Simulation summary

With r2SCAN+D3(BJ), we obtain for AlInN2 (space group Cm) (-0.75% biaxial strain in the (001) plane) a calculated minimum direct band gap of 1.623 eV. In the lab, Al0.5In0.5N (alloy, wurtzite, P63mc) shows an optical gap of 2.56 eV (film, sputtered on sapphire, degenerate n-type 10^20-10^21 cm-3, Burstein-Moss shifted).
With DFT (PBE), we obtain for a 2D form of CoCl2 (+1.2% biaxial strain in its plane) a calculated band gap of 0.43 eV.